Computed values

When a (110) film of BaVS3 (about 11 Å thick) is calculated with r2SCAN, the calculated energy band gap is 0.00 eV.
When monoclinic Ag3CdHg2P3S12 (C2) is calculated with HSE06, the calculated energy band gap is 2.62 eV.
We ran r2SCAN+SOC on Zr2PtPdAl2 (Amm2) and found that its calculated energy band gap is 0.00 eV.
When a (11-20)-oriented film of MgIr2Zn6 (~7 Å thick ({10-10} of the parent hexagonal lattice), outermost Zn replaced by Cd) is calculated with HISS+SOC, the calculated energy band gap is 0.00 eV.
When a (10-11)-oriented film of Cr8Ru5 (thickness t ≈ 8 Å) is calculated with PBEsol, the calculated energy band gap is 0.00 eV.
We ran DD-RSH-CAM on MgCdSTe (Pmc21) and found that its calculated energy band gap is 2.53 eV.
When a 2D sheet of triclinic Re2SSeTe2 (P-1) (2-layer stack) is calculated with r2SCAN, the calculated energy band gap is 1.02 eV.
We ran HSE06 on the cubic Ba2MgH6 (1 1 1) surface (Fm-3m) (9.2-Å-thick slab) and found that its calculated energy band gap is 3.61 eV.
When orthorhombic Ta2InSe2S2 (Imm2) is calculated with HSE06, the calculated energy band gap is 0.00 eV.
We ran HSE06 on the monoclinic LaN2 (0 1 0) surface (C2/c) (6.1-Å-thick slab) and found that its calculated energy band gap is 0.00 eV.
We ran HSE06 on the (010) surface of B4NP2As (Cm) (6.1 Å film) and found that its calculated energy band gap is 1.95 eV.
We ran HSE06 on Sr4Ni4Sn2Si3Ge3 (Cm) and found that its calculated energy band gap is 0.00 eV.
We ran HSE12 on the tetragonal Sc5FeZn4 (1 1 0) surface (P4/mmm) (9.1-Å-thick slab) and found that its calculated energy band gap is 0.00 eV.
We ran LDA on orthorhombic Nb5Co (Cmmm) and found that its calculated energy band gap is 0.00 eV.
When the (001) surface of Mg3Zn9Al2 (Immm) (11.7 Å film) is calculated with HSE12s, the calculated energy band gap is 0.00 eV.
We ran rev-vdW-DF2 on a (100)-oriented film of Hf2Co2In (roughly 7 angstroms thick, using the ordered phase's crystallographic axes, outermost cobalt atoms replaced by iridium) and found that its calculated energy band gap is 0.00 eV.
We ran GW (G0W0 from PBEsol) on orthorhombic Zn4SSe2Te (Amm2) and found that its calculated energy band gap is 1.45 eV.
We ran LDA on the monoclinic TlInF3 (1 1 0) surface (C2/m) (8.4-Å-thick slab) and found that its calculated energy band gap is 2.54 eV.
We ran HSE12 on tetragonal Y4Ni6TlInGe8 (I-42m) and found that its calculated energy band gap is 0.00 eV.
We ran sX-LDA on orthorhombic SrMgH4 (Cmc21) and found that its calculated energy band gap is 3.17 eV.
When triclinic ordered Ta0.5Nb0.5P2 (P1) is calculated with PBEsol+DMFT, the calculated energy band gap is 0.00 eV.
We ran BEEF-vdW on the monoclinic V9Ir (0 1 0) surface (C2/m) (8.4-Å-thick slab) and found that its calculated energy band gap is 0.00 eV.
When a (110) film of Sr2PdCuAs4 (about 8 Å thick (on the ordered crystal's own axes), with Ni for the outermost Pd) is calculated with HSE06, the calculated energy band gap is 0.00 eV.
We ran HSE06 on a (11-20) film of BaSrCu2Si2 (about 8 Å thick, with Cs for the outermost Ba) and found that its calculated energy band gap is 0.00 eV.